Relaxed structures from a DFT study of interstitial Ru in InAl3P4 (P-43m)

They can include metastable forms and reference structures, such as a clean host or a free molecule. Learned potentials proposed many of the starting structures, and made any amorphous part.

A periodic cell (Al18In6P24Ru, charge +2), relaxed in r2SCAN with forces of up to 0.12 eV/Å left:
49
Lattice="-5.5794 -5.5794 5.5794 -5.5794 5.5794 5.5794 -5.5794 0 -11.1589" pbc="T T T"
P -7.025 -1.443 -9.661
P -7.037 1.465 -6.998
Al -8.493 -2.683 -5.663
In -5.584 -0.005 -5.558
Al -8.4 2.824 -5.576
In -11.142 5.546 -5.587
P -9.646 -4.124 -4.113
P -7.051 -1.526 -4.109
P -12.609 -1.436 -4.1
P -9.719 1.464 -4.112
Al -11.169 -2.797 -2.787
Al -8.372 0.012 -2.8
Al -2.766 0.042 -2.776
Al -11.182 2.778 -2.757
Al -5.48 -2.682 -2.679
P -7.017 -4.119 -1.511
P -9.64 -1.515 -1.523
P -7.055 1.471 -1.463
P -4.075 -1.379 -1.394
P -12.668 1.463 -1.355
P -9.756 4.084 -1.403
In -11.05 -0.133 -0.136
Al -8.369 -2.799 -0.001
In -5.597 0.037 0.02
Al -8.397 2.783 0.016
P -7.066 -1.439 1.439
P -7.066 4.138 1.447
P -9.716 -4.113 1.464
P -12.634 -1.359 1.472
Ru -12.62 1.453 1.461
P -9.813 1.461 1.475
P -4.133 1.479 1.463
Al -11.155 -2.754 2.812
Al -5.609 -2.776 2.776
Al -8.415 -0.014 2.804
Al -2.794 0.04 2.791
Al -5.61 2.792 2.779
Al -14.042 -0.078 2.897
P -9.687 -1.476 4.138
P -4.189 -1.382 4.079
P -7.083 1.474 4.107
P -4.149 4.103 4.118
P -7.007 -4.103 4.157
Al -8.358 -2.787 5.607
In -11.124 -0.035 5.577
In -5.626 0.041 5.578
Al -8.356 2.804 5.608
P -9.712 1.471 7.044
Al -8.412 -0.018 8.397

A periodic cell (Al18In6P24Ru, charge +4), relaxed in r2SCAN:
49
Lattice="-5.5794 -5.5794 5.5794 -5.5794 5.5794 5.5794 -5.5794 0 -11.1589" pbc="T T T"
P -7.021 -1.451 -9.657
P -7.112 1.367 -7.009
Al -8.391 -2.836 -5.772
In -5.434 0.11 -5.673
Al -8.391 2.75 -5.592
P -7.062 -1.519 -4.255
P -9.734 1.444 -4.149
P -9.469 -3.924 -3.881
Al -11.379 -2.843 -2.821
Al -2.747 -0.026 -2.755
Al -8.375 0.142 -2.789
Al -11.166 2.754 -2.799
Al -5.59 2.777 -2.768
Ru -8.072 -2.526 -2.494
P -15.245 -1.457 -1.45
P -9.854 -1.529 -1.503
P -12.586 1.378 -1.511
P -4.085 -1.436 -1.401
P -7.011 1.441 -1.428
P -9.731 4.027 -1.418
In -5.56 0.001 0.032
Al -8.321 2.783 0.013
In -11.232 0.105 0.139
Al -8.364 -2.79 0.165
P -12.59 -1.547 1.409
P -9.693 -4.152 1.525
P -7.015 -1.441 1.474
P -9.63 1.437 1.467
P -4.125 1.458 1.468
P -7.027 4.126 1.469
Al -5.593 -2.806 2.777
Al -13.956 -0.217 2.781
Al -8.331 -0.008 2.834
Al -2.845 -0.037 2.774
Al -10.971 2.795 2.815
Al -5.577 2.771 2.806
P -7.029 -4.098 4.139
P -9.709 -1.463 4.089
P -4.175 -1.47 4.087
P -12.632 1.303 4.103
P -7.014 1.449 4.143
In -5.695 5.452 5.465
Al -8.419 -2.809 5.567
In -5.589 -0.037 5.575
Al -8.322 2.774 5.585
In -10.989 -0.099 5.725
P -7.093 -1.468 6.977
P -9.667 1.49 7.065
Al -8.369 -0.036 8.339

A periodic cell (Al18In6P24Ru, charge +4, atomic moments summing to 1.4 μB), relaxed in r2SCAN:
49
Lattice="-5.5794 -5.5794 5.5794 -5.5794 5.5794 5.5794 -5.5794 0 -11.1589" pbc="T T T"
P -7.034 -1.449 -9.635
P -7.154 1.377 -6.949
Al -8.395 -2.822 -5.667
In -5.409 0.11 -5.709
Al -8.432 2.764 -5.534
P -6.961 -1.429 -4.159
P -9.757 1.435 -4.101
P -9.759 -4.002 -3.965
Al -11.489 -2.801 -2.764
Ru -8.136 -2.802 -2.789
Al -2.737 0 -2.773
Al -8.382 0.086 -2.773
Al -11.166 2.782 -2.773
Al -5.587 2.772 -2.778
P -9.758 -1.598 -1.555
P -12.603 1.425 -1.455
P -9.671 4.074 -1.453
P -6.937 -4.152 -1.411
P -15.263 -1.459 -1.437
P -4.05 -1.435 -1.425
P -6.998 1.426 -1.444
In -5.543 -0.013 0.01
Al -8.295 2.784 -0.011
Al -8.348 -2.781 0.114
In -11.206 0.043 0.071
P -12.596 -1.505 1.43
P -9.61 1.405 1.407
P -9.688 -4.136 1.497
P -6.999 -1.442 1.461
P -4.132 1.444 1.472
P -7.025 4.122 1.468
Al -5.595 -2.799 2.798
Al -13.928 -0.11 2.767
Al -8.316 -0.011 2.81
Al -2.851 -0.032 2.804
Al -10.909 2.762 2.798
Al -5.58 2.762 2.81
P -7.029 -4.095 4.149
P -9.684 -1.48 4.073
P -4.166 -1.473 4.141
P -7.021 1.444 4.146
In -5.7 5.453 5.484
Al -8.414 -2.812 5.584
In -5.603 -0.025 5.596
Al -8.317 2.781 5.595
In -10.945 -0.157 5.733
P -7.139 -1.42 7.005
P -9.687 1.507 7.062
Al -8.402 0.014 8.379

A periodic cell (Al18In6P24Ru, atomic moments summing to 1.7 μB), relaxed in r2SCAN with forces of up to 0.12 eV/Å left:
49
Lattice="-5.5794 -5.5794 5.5794 -5.5794 5.5794 5.5794 -5.5794 0 -11.1589" pbc="T T T"
P -7.031 -1.456 -9.696
P -7.029 1.453 -7.037
Al -8.429 -2.729 -5.644
In -5.582 -0.002 -5.572
Al -8.371 2.781 -5.583
In -11.142 5.566 -5.584
P -9.692 -4.131 -4.127
P -7.04 -1.452 -4.122
P -9.714 1.455 -4.126
Al -11.16 -2.811 -2.814
Al -8.355 0.013 -2.808
Al -2.769 0.015 -2.794
Al -11.176 2.771 -2.782
Al -5.576 2.783 -2.789
Al -5.52 -2.73 -2.734
P -7.028 -4.131 -1.461
P -9.656 -1.503 -1.509
P -4.088 -1.421 -1.427
P -12.63 1.446 -1.442
P -7.038 1.456 -1.45
P -9.728 4.086 -1.428
In -11.076 -0.109 -0.086
Al -8.352 -2.81 -0.004
In -5.586 0.008 0.007
Al -8.372 2.774 0.018
P -7.039 -1.456 1.447
P -9.696 -4.125 1.455
P -12.618 -1.473 1.458
P -9.719 1.449 1.464
Ru -12.634 1.474 1.464
P -4.123 1.461 1.451
P -7.034 4.122 1.457
Al -5.589 -2.794 2.772
Al -13.998 -0.07 2.842
Al -8.377 -0.004 2.789
Al -2.78 0.016 2.776
Al -5.582 2.787 2.789
P -7.021 -4.122 4.127
P -9.693 -1.469 4.118
P -4.154 -1.419 4.085
P -7.044 1.459 4.122
P -4.122 4.109 4.118
Al -8.364 -2.792 5.577
In -11.15 -0.018 5.565
In -5.595 0.008 5.582
Al -8.359 2.787 5.593
P -7.036 -1.456 7.033
P -9.706 1.451 7.03
Al -8.377 -0.007 8.374

A periodic cell (Al18In6P24Ru, charge -2), relaxed in r2SCAN with forces of up to 0.13 eV/Å left:
49
Lattice="-5.5794 -5.5794 5.5794 -5.5794 5.5794 5.5794 -5.5794 0 -11.1589" pbc="T T T"
P -7.025 -1.453 -9.69
Al -8.369 -0.008 -8.345
P -9.7 -1.474 -7.016
P -7.071 1.48 -7.012
Al -8.367 -2.88 -5.58
In -5.589 -0.01 -5.62
Al -8.37 2.892 -5.582
In -11.147 -0.013 -5.55
P -9.672 1.48 -4.153
P -9.752 -4.047 -4.068
P -7.03 -1.472 -4.15
Al -11.214 -2.78 -2.78
Al -8.366 -0.005 -2.824
Al -2.769 -0.008 -2.795
Al -11.107 2.795 -2.799
Al -13.965 0.018 -2.682
P -7.025 -4.125 -1.495
P -9.704 -1.452 -1.476
P -4.105 -1.466 -1.454
P -7.022 1.441 -1.473
P -12.567 1.524 -1.516
P -9.663 4.165 -1.502
Al -8.369 -2.797 -0.038
In -16.726 0.002 0.007
Ru -13.944 -0.01 0.006
In -11.168 -0.006 -0.014
In -5.579 -0.015 -0.002
Al -8.373 2.8 -0.047
P -9.674 -4.155 1.428
P -9.69 1.464 1.432
P -7.041 4.115 1.427
P -12.558 -1.516 1.515
P -7.05 -1.466 1.452
P -4.134 1.44 1.466
Al -13.93 0.023 2.673
Al -11.113 -2.808 2.772
Al -5.584 -2.785 2.808
Al -8.388 -0.006 2.786
Al -11.151 2.796 2.768
Al -5.623 2.771 2.8
P -7.047 -4.117 4.14
P -9.693 -1.464 4.143
P -7.062 1.424 4.145
P -4.178 4.066 4.059
Al -8.364 -2.781 5.618
In -11.156 0.02 5.574
Al -8.366 2.783 5.614
P -7.074 -1.416 7.071
P -9.71 1.455 7.068

A periodic cell (Al18In6P24Ru, charge -1, atomic moments summing to 0.9 μB), relaxed in r2SCAN with forces of up to 0.13 eV/Å left:
49
Lattice="-5.5794 -5.5794 5.5794 -5.5794 5.5794 5.5794 -5.5794 0 -11.1589" pbc="T T T"
P -7.03 -1.447 -9.686
Al -8.372 0.01 -8.352
P -7.064 1.484 -7.013
Al -8.38 -2.812 -5.61
In -11.162 -0.007 -5.555
In -5.585 0 -5.606
Al -8.375 2.88 -5.57
P -7.033 -1.462 -4.151
P -9.709 -4.066 -4.089
P -9.683 1.469 -4.15
Al -11.204 -2.788 -2.793
Al -5.581 -2.782 -2.804
Al -8.358 0.002 -2.819
Al -2.779 -0.007 -2.793
Al -11.117 2.79 -2.802
Al -13.974 0.024 -2.711
P -7.025 -4.134 -1.482
P -9.683 -1.477 -1.496
P -4.113 -1.463 -1.457
P -7.022 1.445 -1.462
P -12.554 1.505 -1.482
P -9.687 4.137 -1.472
Al -8.357 -2.8 -0.027
Ru -13.946 -0.003 0.009
In -11.096 -0.019 -0.017
In -5.58 -0.017 -0.007
Al -8.368 2.792 -0.025
P -9.677 -4.146 1.434
P -7.04 4.119 1.442
P -12.533 -1.488 1.508
P -7.044 -1.459 1.451
P -4.136 1.441 1.453
P -9.69 1.466 1.453
Al -13.944 -0.014 2.736
Al -11.113 -2.816 2.787
Al -5.587 -2.788 2.798
Al -8.378 -0.006 2.791
Al -5.622 2.753 2.783
P -7.054 -4.112 4.135
P -9.694 -1.46 4.137
P -4.141 -1.446 4.119
P -7.059 1.435 4.144
P -4.184 4.076 4.053
Al -8.372 -2.775 5.61
In -11.157 0.005 5.576
Al -8.371 2.79 5.606
In -5.605 5.554 5.553
P -7.074 -1.421 7.07
P -9.716 1.458 7.051

A periodic cell (Al18In6P24Ru, charge +1, atomic moments summing to 0.8 μB), relaxed in r2SCAN with forces of up to 0.12 eV/Å left:
49
Lattice="-5.5794 -5.5794 5.5794 -5.5794 5.5794 5.5794 -5.5794 0 -11.1589" pbc="T T T"
P -7.059 -1.464 -9.645
P -7.076 1.462 -6.975
Al -8.536 -2.712 -5.609
In -5.599 -0.017 -5.558
Al -8.41 2.835 -5.546
P -9.772 -4.123 -4.1
P -7.056 -1.522 -4.111
P -12.65 -1.421 -4.085
P -9.727 1.472 -4.08
Al -11.232 -2.8 -2.777
Al -8.365 -0.001 -2.798
Al -2.775 0.035 -2.801
Al -13.996 0.003 -2.723
Al -11.198 2.776 -2.717
P -7.02 -4.119 -1.535
P -9.675 -1.511 -1.523
P -7.017 1.466 -1.491
P -4.079 -1.414 -1.436
P -9.736 4.085 -1.396
P -12.669 1.462 -1.317
In -10.989 -0.08 -0.065
Al -8.361 -2.803 -0.037
In -5.574 0.021 -0.01
In -0.045 -0.024 0.018
Al -8.316 2.794 -0.002
P -9.71 -4.11 1.437
P -7.033 -1.463 1.414
Ru -12.661 1.452 1.442
P -7.02 4.162 1.439
P -12.634 -1.355 1.471
P -9.635 1.455 1.453
P -4.133 1.472 1.457
Al -5.61 -2.789 2.779
Al -11.143 -2.742 2.778
Al -8.329 -0.013 2.792
Al -2.813 0.029 2.809
Al -11.033 2.827 2.814
Al -5.593 2.8 2.785
Al -14.079 -0.046 2.86
P -7.04 -4.109 4.142
P -9.67 -1.452 4.11
P -4.204 -1.397 4.103
P -7.046 1.477 4.133
P -4.168 4.12 4.148
In -11.118 -0.002 5.542
Al -8.373 -2.774 5.597
In -5.619 0.037 5.616
Al -8.367 2.798 5.607
P -9.711 1.466 7.05

A periodic cell (Al18In6P24Ru, charge +3, atomic moments summing to 0.7 μB), relaxed in r2SCAN with forces of up to 0.12 eV/Å left:
49
Lattice="-5.5794 -5.5794 5.5794 -5.5794 5.5794 5.5794 -5.5794 0 -11.1589" pbc="T T T"
P -7.026 -1.449 -9.657
P -7.035 1.463 -7.005
Al -8.489 -2.656 -5.667
In -5.571 0.011 -5.567
Al -8.407 2.817 -5.582
P -9.612 -4.128 -4.118
P -7.039 -1.518 -4.11
P -12.609 -1.427 -4.104
P -9.724 1.461 -4.116
Al -11.189 -2.791 -2.795
Al -8.372 0.024 -2.804
Al -2.76 0.053 -2.774
Al -11.175 2.781 -2.758
Al -5.49 -2.641 -2.657
P -7.005 -4.117 -1.521
P -9.624 -1.533 -1.545
P -7.059 1.47 -1.457
P -4.053 -1.366 -1.376
P -9.758 4.08 -1.396
P -12.66 1.458 -1.344
In -11.057 -0.167 -0.153
Al -8.366 -2.795 0.008
In -5.606 0.041 0.027
Al -8.4 2.788 0.022
P -7.068 -1.437 1.442
P -9.714 -4.111 1.467
P -12.624 -1.374 1.463
Ru -12.619 1.445 1.457
P -9.849 1.458 1.471
P -4.127 1.488 1.467
P -7.074 4.144 1.451
Al -11.151 -2.759 2.823
Al -5.61 -2.773 2.779
Al -8.427 -0.021 2.804
Al -2.792 0.039 2.787
Al -5.629 2.789 2.776
Al -14.03 -0.107 2.9
P -9.691 -1.478 4.142
P -4.187 -1.377 4.069
P -7.094 1.471 4.099
P -4.15 4.099 4.115
P -7.002 -4.096 4.166
Al -8.356 -2.781 5.608
In -11.118 -0.046 5.589
In -5.627 0.042 5.569
Al -8.354 2.791 5.613
In -5.581 5.53 5.569
P -9.716 1.472 7.049
Al -8.416 -0.02 8.397

A periodic cell (Al18In6P24Ru, charge -1, atomic moments summing to 0.8 μB), relaxed in r2SCAN:
49
Lattice="-5.5794 -5.5794 5.5794 -5.5794 5.5794 5.5794 -5.5794 0 -11.1589" pbc="T T T"
Al -8.354 0.013 -8.38
P -9.674 -1.45 -7.05
P -7.01 1.462 -7.049
P -9.692 4.114 -7.028
Al -8.343 -2.775 -5.58
In -5.546 0.027 -5.576
Al -8.356 2.778 -5.594
P -9.679 -4.13 -4.136
P -12.57 -1.465 -4.134
P -7.017 -1.421 -4.126
P -9.703 1.463 -4.137
Al -11.116 -2.786 -2.792
Al -13.913 -0.039 -2.78
Al -8.36 0.021 -2.8
Al -2.768 0.041 -2.817
Al -11.171 2.788 -2.802
Al -5.614 -2.751 -2.728
P -7.095 -4.157 -1.552
P -9.676 -1.429 -1.46
P -4.047 -1.394 -1.457
P -7.042 1.51 -1.486
P -9.719 4.108 -1.461
P -12.598 1.452 -1.449
Al -8.27 -2.749 -0.058
Ru -5.634 -2.708 -0.047
In -11.124 0.026 0.008
In -5.586 0.098 -0.036
Al -8.374 2.809 0.009
P -9.649 -4.073 1.415
P -12.59 -1.468 1.417
P -1.453 -1.442 1.448
P -7.023 4.147 1.439
P -7.011 -1.39 1.517
P -9.718 1.506 1.482
P -4.104 1.489 1.453
Al -5.538 -2.784 2.743
Al -11.124 -2.773 2.762
Al -13.947 -0.063 2.765
Al -8.375 0.039 2.79
Al -5.581 2.806 2.786
P -7.006 -4.104 4.105
P -9.691 -1.439 4.117
P -7.034 1.474 4.125
In -5.569 0.003 5.548
In -5.576 -5.571 5.566
Al -8.343 -2.773 5.562
In -11.136 0.022 5.572
Al -8.398 2.796 5.589
P -9.618 1.427 7.094

A periodic cell (Al18In6P24Ru, charge -1, atomic moments summing to 0.8 μB), relaxed in r2SCAN with forces of up to 0.11 eV/Å left:
49
Lattice="-5.5794 -5.5794 5.5794 -5.5794 5.5794 5.5794 -5.5794 0 -11.1589" pbc="T T T"
P -7.071 1.471 -7.025
P -9.692 4.114 -7.041
Al -8.367 -2.811 -5.582
In -5.654 0.012 -5.554
Al -8.432 2.77 -5.52
P -9.826 1.255 -4.216
P -9.721 -4.133 -4.144
P -7.055 -1.481 -4.11
Ru -8.558 2.933 -3.035
Al -11.109 2.784 -2.876
Al -11.151 -2.808 -2.783
Al -8.393 0.018 -2.827
Al -2.792 -0.023 -2.797
P -7.06 -4.152 -1.47
P -9.671 -1.482 -1.479
P -4.129 -1.485 -1.474
P -12.612 1.482 -1.511
P -7.038 1.462 -1.44
P -9.706 4.149 -1.325
In -11.139 0.019 -0.114
Al -8.379 -2.825 -0.004
In -5.592 -0.037 -0.012
Al -8.372 2.782 0.037
P -1.467 -1.456 1.438
P -9.725 1.418 1.445
P -9.706 -4.158 1.457
P -7.045 -1.488 1.454
P -12.449 -1.386 1.464
P -4.136 1.422 1.454
P -7.012 4.114 1.471
Al -13.98 -0.043 2.744
Al -11.139 -2.798 2.788
Al -5.583 -2.832 2.765
Al -8.396 -0.027 2.767
Al -2.79 -0.007 2.791
Al -11.177 2.751 2.78
Al -5.562 2.783 2.788
P -7.042 -4.143 4.12
P -9.679 -1.48 4.142
P -4.12 -1.505 4.085
P -7.071 1.457 4.08
In -5.686 -0.103 5.457
In -11.179 -0.026 5.544
Al -8.376 -2.825 5.593
Al -8.379 2.781 5.573
In -5.576 5.554 5.568
P -7.051 -1.495 7.043
P -9.715 1.425 7.002
Al -8.372 -0.004 8.355

A periodic cell (Al18In6P24Ru, charge -2), relaxed in r2SCAN with forces of up to 0.16 eV/Å left:
49
Lattice="-5.5794 -5.5794 5.5794 -5.5794 5.5794 5.5794 -5.5794 0 -11.1589" pbc="T T T"
Al -8.326 -0.034 -8.336
P -9.639 -1.498 -7.002
P -6.99 1.428 -7.005
P -9.692 4.052 -7.01
Al -8.221 -2.808 -5.571
In -5.529 -0.054 -5.564
In -11.09 -0.036 -5.542
Al -8.333 2.754 -5.535
In -11.102 5.532 -5.519
P -9.636 -4.116 -4.136
P -12.564 -1.523 -4.121
P -9.695 1.456 -4.075
P -12.578 4.077 -4.077
P -7.061 -1.455 -4.031
Al -11.097 -2.829 -2.764
Al -13.91 -0.09 -2.768
Al -8.326 0.025 -2.758
Al -2.751 -0.037 -2.776
Al -5.575 2.749 -2.765
Al -11.136 2.759 -2.667
P -6.962 -4.12 -1.45
P -12.639 1.375 -1.496
P -9.587 4.113 -1.511
P -9.655 -1.477 -1.436
P -4.077 -1.497 -1.449
P -7.019 1.45 -1.387
Al -8.328 -2.829 0.011
In -11.122 -0.034 0.025
In -5.551 -0.049 0.001
Al -8.447 2.749 0.038
Ru -11.101 2.766 0.014
P -9.671 -4.151 1.48
P -12.593 -1.466 1.491
P -6.97 -1.527 1.484
P -4.1 1.407 1.483
P -7.026 4.074 1.467
P -9.611 1.37 1.561
Al -11.107 2.772 2.726
Al -5.503 -2.846 2.819
Al -8.335 -0.096 2.819
Al -13.916 0.031 2.817
Al -5.578 2.74 2.807
P -6.977 -4.178 4.147
P -9.676 -1.532 4.167
P -7.003 1.39 4.157
Al -8.328 -2.86 5.602
In -11.148 -0.045 5.588
Al -8.327 2.752 5.604
P -9.658 1.389 7.045

A periodic cell (Al18In6P24Ru, charge -1, atomic moments summing to 0.8 μB), relaxed in r2SCAN with forces of up to 0.14 eV/Å left:
49
Lattice="-5.5794 -5.5794 5.5794 -5.5794 5.5794 5.5794 -5.5794 0 -11.1589" pbc="T T T"
Al -8.347 0.03 -8.333
P -9.683 -1.456 -7.029
P -7.032 1.478 -6.993
P -9.706 4.127 -7.02
In -11.126 -5.563 -5.556
In -11.144 -0.004 -5.577
Al -8.365 -2.79 -5.545
In -5.566 0.042 -5.532
Al -8.338 2.827 -5.52
P -9.701 -4.11 -4.082
P -12.61 -1.442 -4.108
P -7.032 -1.432 -4.119
P -9.757 1.489 -4.099
Al -11.162 -2.779 -2.762
Al -5.585 -2.777 -2.798
Al -13.949 0.001 -2.765
Al -2.767 0.036 -2.794
Al -8.315 0.06 -2.782
Al -11.225 2.818 -2.785
Al -5.621 2.82 -2.765
Ru -8.063 2.867 -2.737
P -9.656 -1.451 -1.491
P -4.075 -1.471 -1.484
P -9.782 4.136 -1.459
P -7.016 -4.105 -1.439
P -12.63 1.46 -1.437
P -6.993 1.307 -1.289
In -11.012 0.085 -0.068
Al -8.35 -2.764 0.003
Al -8.299 2.828 -0.039
In -5.438 -0.056 0.066
P -12.579 -1.269 1.289
P -1.481 -1.415 1.443
P -9.693 -4.073 1.485
P -7.007 -1.445 1.471
P -9.652 1.524 1.459
P -4.084 1.495 1.492
P -7.01 4.17 1.451
Al -5.567 -2.788 2.804
Al -13.892 -0.018 2.799
Al -8.349 0.031 2.78
Al -5.58 2.823 2.791
P -7.016 -4.111 4.149
P -9.68 -1.436 4.111
P -7.011 1.464 4.122
Al -8.354 -2.76 5.583
In -11.127 0.016 5.567
Al -8.347 2.79 5.574
P -9.682 1.469 7.043

A periodic cell (Al18In6P24Ru, charge -1, atomic moments summing to 0.8 μB), relaxed in r2SCAN with forces of up to 0.26 eV/Å left:
49
Lattice="-5.5794 -5.5794 5.5794 -5.5794 5.5794 5.5794 -5.5794 0 -11.1589" pbc="T T T"
In -5.636 0.045 -11.091
Al -8.378 0.087 -8.348
P -7.007 1.282 -6.859
Al -8.425 -2.769 -5.587
In -11.109 0.048 -5.623
Al -8.345 2.806 -5.619
In -5.481 -0.084 -5.489
P -9.766 -4.063 -4.082
P -7.078 -1.46 -4.109
P -9.73 1.517 -4.132
Al -5.623 -2.79 -2.781
Al -8.417 0.032 -2.811
Al -2.811 0.022 -2.776
Al -11.227 2.805 -2.797
Al -5.642 2.82 -2.806
Al -11.281 -2.773 -2.719
Ru -13.779 -2.699 -2.608
P -4.152 -1.454 -1.468
P -9.742 -1.432 -1.468
P -7.068 1.458 -1.472
P -9.711 4.105 -1.489
P -7.072 -4.113 -1.436
P -12.655 1.471 -1.443
Al -8.409 -2.757 -0.006
In -11.195 0.011 -0.011
In -5.618 -0.009 -0.01
Al -8.399 2.787 -0.022
P -9.74 1.474 1.448
P -4.198 1.499 1.422
P -7.105 4.15 1.427
P -9.712 -4.084 1.485
P -12.663 -1.412 1.45
P -7.081 -1.442 1.463
P -1.523 -1.427 1.468
Al -5.619 -2.783 2.794
Al -13.992 0.041 2.785
Al -8.414 0.019 2.79
Al -5.659 2.813 2.775
P -7.071 -4.11 4.133
P -9.768 -1.434 4.096
P -4.143 -1.441 4.081
P -7.082 1.462 4.128
P -4.29 4.174 4.115
Al -8.415 -2.752 5.556
In -11.183 0.011 5.592
Al -8.408 2.798 5.589
P -7.088 -1.35 6.896
P -9.739 1.467 7.045
Al -8.388 -0.009 8.382

A periodic cell (Al36In12P48Ru, charge +2), relaxed in r2SCAN:
97
Lattice="5.5794 11.1589 5.5794 5.5794 5.5794 -11.1589 -5.5794 11.1589 -5.5794" pbc="T T T"
Al 2.689 16.639 -13.844
P 1.397 15.218 -12.55
In 5.554 11.199 -11.167
Al 2.766 19.554 -11.174
Al 2.786 13.921 -11.123
In -0.019 16.732 -11.117
In 5.574 22.358 -11.128
P 4.151 9.68 -9.73
P 1.438 12.588 -9.679
P 7.037 12.596 -9.693
P -1.471 15.253 -9.681
P 4.128 15.29 -9.717
P 1.464 18.2 -9.71
P 7.026 18.185 -9.709
P 4.13 20.852 -9.719
Al 2.836 11.152 -8.405
Al 5.578 13.947 -8.365
Al 8.366 16.721 -8.371
Al 2.804 16.751 -8.38
Al 5.577 19.521 -8.37
Al 2.779 22.294 -8.376
Al 5.555 25.081 -8.375
Al 5.603 8.387 -8.347
Al 8.343 11.131 -8.345
Al 0.005 13.948 -8.338
P 4.149 7.006 -7.055
P 1.552 9.598 -7.13
P 7.008 9.723 -7.01
P 4.099 12.62 -7.029
P 1.462 15.29 -7.048
P 7.032 15.272 -7.038
P 4.118 18.198 -7.033
P 1.449 20.854 -7.03
P 7.035 20.855 -7.039
P 4.107 23.753 -7.045
P -1.465 12.612 -6.934
In 0.153 11.007 -5.734
Al -2.892 14.045 -5.668
Al 2.841 8.327 -5.574
Al -2.798 8.4 -5.589
In 5.559 11.192 -5.551
Al 8.37 13.945 -5.587
Al 2.757 13.959 -5.585
In 0.008 16.712 -5.589
In 5.563 16.716 -5.593
Al 2.78 19.523 -5.575
Al 8.363 19.512 -5.588
In 5.572 22.308 -5.59
Al 2.786 25.09 -5.584
P 1.445 7.055 -4.136
P 4.112 9.709 -4.119
P -1.458 9.808 -4.12
P -4.046 12.62 -4.102
Ru -1.446 12.599 -4.14
P 1.352 12.614 -4.118
P 7.046 12.621 -4.116
P -1.471 15.203 -4.109
P 4.107 15.265 -4.12
P 9.72 15.285 -4.134
P 1.446 18.173 -4.121
P 7.036 18.162 -4.143
P 4.12 20.866 -4.117
Al 2.786 5.596 -2.812
Al 0.011 8.4 -2.782
Al 5.579 8.369 -2.785
Al 2.759 11.141 -2.775
Al 5.579 13.942 -2.789
Al 8.368 16.718 -2.797
Al 2.812 16.755 -2.789
Al -0.019 19.506 -2.805
Al 5.567 19.483 -2.839
Al 2.777 22.294 -2.764
Al 0.09 14.045 -2.688
P 1.393 4.173 -1.511
P 4.121 7.015 -1.453
P -1.475 7.064 -1.481
P -1.479 12.629 -1.534
P 4.108 12.609 -1.472
P 7.035 15.274 -1.454
P -1.465 18.178 -1.468
P 1.438 20.842 -1.468
P 1.468 9.683 -1.436
P 1.507 15.337 -1.391
P 4.13 18.215 -1.443
Al 2.803 8.343 0.02
In 0.01 11.152 -0.025
In 5.577 11.157 -0.004
Al 2.808 13.928 0.021
In 5.583 16.733 -0.007
In 0.02 22.309 -0.015
P 4.125 9.7 1.45
P 7.05 12.601 1.468
P 4.129 15.281 1.451
P 1.484 18.22 1.469
Al 5.56 13.924 2.766
Al 2.791 16.726 2.788
P 4.128 12.606 4.124

A periodic cell (Al36In12P48Ru, atomic moments summing to 1.7 μB), relaxed in r2SCAN:
97
Lattice="5.5794 11.1589 5.5794 5.5794 5.5794 -11.1589 -5.5794 11.1589 -5.5794" pbc="T T T"
P 1.464 18.202 -15.265
Al 2.736 16.671 -13.889
Al 2.783 22.304 -13.941
P 1.422 15.242 -12.577
P 4.106 18.208 -12.618
P 4.114 23.777 -12.621
In 0.001 11.158 -11.162
In 5.573 11.174 -11.152
Al 2.783 19.528 -11.161
Al 2.797 13.932 -11.145
In -0.005 16.745 -11.143
In 5.564 22.333 -11.147
P 4.136 9.688 -9.713
P 1.459 12.605 -9.695
P 7.04 12.613 -9.696
P -1.452 15.269 -9.699
P 4.127 15.282 -9.707
P 1.459 18.195 -9.694
P 4.122 20.857 -9.703
Al 5.593 8.366 -8.363
Al -2.781 11.147 -8.362
Al 2.816 11.155 -8.392
Al -0.001 13.933 -8.357
Al 5.581 13.947 -8.372
Al 2.788 16.728 -8.37
Al -0.001 19.52 -8.362
Al 5.58 19.521 -8.372
Al 2.786 22.304 -8.367
Al 8.368 22.307 -8.368
Al 5.568 25.089 -8.372
P 1.515 9.638 -7.092
P 4.127 7.024 -7.046
P 7.026 9.707 -7.023
P -1.463 12.613 -7.026
P 4.119 12.617 -7.044
P 1.455 15.273 -7.036
P 7.034 15.276 -7.033
P 4.116 18.192 -7.043
P 1.452 20.856 -7.031
P 7.034 20.854 -7.034
P 4.112 23.766 -7.036
In 0.099 11.063 -5.676
In 0.003 5.58 -5.584
Al 2.816 8.34 -5.57
Al -2.783 8.371 -5.577
In -5.56 11.164 -5.575
In 5.574 11.167 -5.577
Al 2.78 13.936 -5.578
Al 8.369 13.944 -5.577
Al -2.85 14.007 -5.635
In -0.004 16.72 -5.578
In 5.574 16.733 -5.588
Al 2.786 19.519 -5.58
Al 8.374 19.517 -5.587
Al 2.788 25.099 -5.575
P 1.46 7.033 -4.124
P -1.452 9.708 -4.127
P 4.129 9.697 -4.124
Ru -1.471 12.633 -4.112
P 1.449 12.613 -4.117
P 7.038 12.611 -4.118
P -1.467 15.282 -4.111
P 4.124 15.273 -4.131
P 9.711 15.278 -4.13
P 1.456 18.187 -4.123
P 7.047 18.176 -4.132
P 4.128 20.854 -4.131
Al 2.798 5.579 -2.802
Al 0.001 8.371 -2.795
Al 2.783 11.149 -2.795
Al 5.578 13.943 -2.791
Al 2.803 16.739 -2.799
Al 8.373 16.719 -2.791
Al 0.003 19.523 -2.789
Al 5.577 19.498 -2.819
Al 0.058 14.006 -2.728
P 1.419 4.152 -1.491
P -1.461 7.037 -1.465
P 4.118 7.03 -1.456
P 1.454 9.698 -1.457
P 4.118 12.61 -1.464
P 7.034 15.273 -1.453
P 4.125 18.196 -1.463
P 1.459 20.855 -1.454
P 1.489 15.314 -1.416
Al 2.788 8.364 0
In -0.007 11.165 -0.018
In 5.577 11.159 -0.001
Al 2.801 13.935 0.013
P 4.128 9.695 1.452
P 1.457 12.605 1.458
P 7.042 12.604 1.462
P 4.128 15.283 1.451
P 1.464 18.195 1.461
Al 2.79 11.144 2.787
Al 5.569 13.934 2.776
P 4.122 12.605 4.117
